Computed values

HSE06 predicts that oxygen vacancy near the a-Al$_{2}$O$_{3}$/a-InGaZnO$_{4}$ interface (d = 4.2 Å from interface 2 into a-Al$_{2}$O$_{3}$, local coordination 3 × Al) (remark: one site in one model) has a net spin moment of the cell at charge 0 of 0.00 μB and a shortest Al–Al internuclear distance across the vacancy with defect charge q = 0 of 2.69 Å.

HSE06 predicts that a Si dangling bond (backed by two Ge and one O) with added H near the interface of HfO2/SiO2 on Si0.75Ge0.25(001) strained to Si (lower Si$_{0.75}$Ge$_{0.25}$ (001) face against SiO$_{2}$, interface 4, 0.4 Å into Si$_{0.75}$Ge$_{0.25}$) (remark: one site in one model) has a net spin moment of the cell at charge 0 of 0.00 μB.

HSE06 predicts that Na adsorbed on free-standing single-layer 2H-MoTe$_{2}$ (remark: such sites, shapes and spins missed their lab check) has a net spin polarization N_↑ − N_↓ in the +1 charge state of 0.0 μB, a Na–Te bond length to the nearest neighbor (q = +1) of 3.15 Å, a vertical distance of Na above the outermost atomic plane, charge +1 of 2.38 Å, a Na Bader charge, charge state +1 of 0.89 e, a Na–Te bond length to the nearest neighbor (q = 0) of 3.05 Å and a vertical distance of Na above the outermost atomic plane, charge 0 of 2.25 Å.

HSE06 gives O interstitial close to the Si(001)/Si$_{4}$O$_{5}$N$_{2}$ interface (0.9 Å into the Si from interface 2, bonded to 2 Si at charge 0) (remark: one site in one model) a net spin moment of the cell at charge 0 of 0.00 μB, a shortest bond length of the O atom, to Si, charge state 0 of 1.614 Å and an IAO charge of the O atom, charge state 0 of -0.90 e.

HSE06 gives Ga-site W with added H close to the a-HfO$_{2}$/a-InGa$_{3}$Zn$_{2}$O$_{8}$ interface (distance from interface 1 into the amorphous InGa$_{3}$Zn$_{2}$O$_{8}$: 5.8 Å) (remark: one site in one model) a net spin moment of the cell at charge +4 of 0.00 μB.

HSE06 predicts that free-standing hexagonal BN monolayer with one N atom replaced by Sb (remark: such sites, shapes and spins missed their lab check) has a net spin polarization N_↑ − N_↓ in the -1 charge state of 1 μB, a Sb–B bond length to the nearest neighbor (q = -1) of 2.25 Å and a Sb Bader charge, charge state -1 of 0.00 e.

HSE06 gives Cl on S's site in free-standing monolayer MoS2 (2H) under 2% biaxial compression (remark: such sites, shapes and spins missed their lab check) a net spin polarization N_↑ − N_↓ in the +1 charge state of 0.0 μB, a Cl–Mo bond length to the nearest neighbor (q = +1) of 2.43 Å, a Cl Bader charge, charge state +1 of -0.49 e, a net spin polarization N_↑ − N_↓ in the 0 charge state of 1 μB, a Cl–Mo bond length to the nearest neighbor (q = 0) of 2.46 Å and a Cl Bader charge, charge state 0 of -0.53 e.

HSE06 predicts that an O vacancy near the SiO$_{2}$/Si(001) interface (model 3) (d = 2.7 Å from interface 1 into a-SiO$_{2}$, local coordination 2 × Si) (remark: one site in one model) has a net spin moment of the cell at charge +2 of 0.00 μB and a shortest Si–Si internuclear distance across the vacancy with defect charge q = +2 of 5.03 Å.

HSE06 predicts that oxygen vacancy with incorporated fluorine near the interface between amorphous HfO$_{2}$ and the amorphous In$_{2}$O$_{3}$ beneath it (distance from interface 1 into the amorphous HfO$_{2}$: 1.0 Å) (remark: one site in one model) has a net spin moment of the cell at charge +1 of 0.00 μB, a shortest bond length of the F atom, to Hf, charge state +1 of 2.303 Å and an IAO charge of the F atom, charge state +1 of -0.50 e.

HSE06 predicts that interstitial Si inside the layer in free-standing monolayer 2H-MoSe2 (remark: the same atoms are lower as another defect; such sites, shapes and spins missed their lab check) has a net spin polarization N_↑ − N_↓ in the +1 charge state of 1 μB, a Si–Se bond length to the nearest neighbor (q = +1) of 2.29 Å, a Si Bader charge, charge state +1 of 1.09 e, a net spin polarization N_↑ − N_↓ in the 0 charge state of 0.0 μB, a Si–Mo bond length to the nearest neighbor (q = 0) of 2.27 Å and a Si Bader charge, charge state 0 of 1.72 e.

HSE06 predicts that Ni-for-Pt substitution in a freestanding 1T-phase PtS$_{2}$ monolayer (remark: may be a broken-symmetry spin state; such sites, shapes and spins missed their lab check) has a net spin polarization N_↑ − N_↓ in the +1 charge state of 1 μB.

HSE06 predicts that substitutional Au on the W site in freestanding 2H-WS$_{2}$ monolayer (remark: such sites, shapes and spins missed their lab check) has a net spin polarization N_↑ − N_↓ in the +1 charge state of 0.0 μB, an Au–S bond length to the nearest neighbor (q = +1) of 2.37 Å, an Au Bader charge, charge state +1 of 0.19 e, a net spin polarization N_↑ − N_↓ in the 0 charge state of 1 μB, an Au–S bond length to the nearest neighbor (q = 0) of 2.38 Å and an Au Bader charge, charge state 0 of 0.18 e.